Computed values

r2SCAN+rVV10 gives O$_{6}$Y$_{2}$ (R$\bar{3}$c) a crystal density of 5.00 g cm⁻³ and an E$_{coh}$ per atom of 5.55 eV per atom.
r2SCAN+rVV10 predicts that rhombohedral K$_{2}$O$_{3}$Sn$_{2}$ (R$\bar{3}$m) (gap: HSE06, wavelength: 589, thickness: 500) has a calculated E$_{P}$ at the smallest direct gap of 5.31 eV.
r2SCAN meta-GGA predicts that O$_{8}$P$_{2}$Tl$_{2}$Zr (P$\bar{3}$) (remark: without LO-TO splitting) has a highest optical phonon frequency at Γ of 1136 cm-1.
r2SCAN+rVV10 predicts that KMn$_{2}$SbSe (Cmcm) has a maximum local magnetic moment of 4.07 Bohr magnetons, a net magnetization of 0.00 T and an energy change from FM to the most stable non-FM ordering of -393 meV per magnetic atom.
r2SCAN+rVV10 predicts that GaGeLiSe$_{4}$ (I$\bar{4}$) has a calculated bandgap energy of 1.15 eV.
r2SCAN+rVV10 predicts that O$_{5}$SeTi (P2$_{1}$/c) has a crystal density of 3.82 g cm⁻³ and an E$_{coh}$ per atom of 4.89 eV per atom.
a learned potential, at 300 K with vibrations, on a structure that the potential relaxed and DFT didn't predicts that CaN$_{2}$Ta (R$\bar{3}$m) has a vibrationally corrected equilibrium volume at 300 K (machine learning interatomic potential) of 12.07 A^3/atom.
a learned potential gives As$_{3}$BaCuSi$_{2}$ (P$\bar{6}$2m) an energy of the lowest competing structure found in a search relative to this crystal (both relaxed with a machine-learning potential, not DFT) of -63 meV per atom.
r2SCAN+rVV10 predicts that Ba2ZnP2 (Ibam) has an atomic volume of 28.2 A^3/atom.
When Ti2N (P42/mnm) is measured, the density is 4.91 g/cm³ (X-ray density). r2SCAN meta-GGA predicts that ε-Ti2N (P42/mnm) has a crystal density of 4.95 g cm⁻³, an E$_{hull}$ (compound itself excluded from the hull) of -70 meV per atom, an E$_{coh}$ per atom of 6.18 eV per atom and a D(E$_{F}$) of 0.45 per eV per atom.
r2SCAN+rVV10 predicts that Ag$_{2}$Br$_{6}$Te (R$\bar{3}$) has a net magnetic moment μ of 0.00 μB per atom.
r2SCAN meta-GGA gives Na2TlAuO2 (Pnnm) a net magnetic moment μ of 0.00 μB per atom.
r2SCAN meta-GGA predicts that RaBaS2 (R-3m) has an atomic volume of 34.7 A^3/atom.
r2SCAN+rVV10 predicts that 6H-I$_{2}$Pb has a net magnetic moment μ of 0.00 μB per atom.
r2SCAN, Reuss's bound at 300 K gives Co$_{2}$FeSi (Fm$\bar{3}$m) a r2SCAN Reuss-averaged bulk modulus at 300 K of 217.6 GPa.
r2SCAN meta-GGA predicts that As$_{2}$Ga$_{2}$K$_{2}$O$_{7}$ (Imm2) has a vertical energy spacing from the valence band edge to the next band below of 0.73 eV, a minimum interband spacing to the next-higher band over near-edge electron states of 0.88 eV, a smallest separation ΔE$_{min}$ to the next band for near-edge hole states of 0.55 eV, an energy separation between the CBM and the opposite-spin conduction band edge of 0.00 eV and a magnitude of the exchange splitting of the valence band edge of 0.00 eV.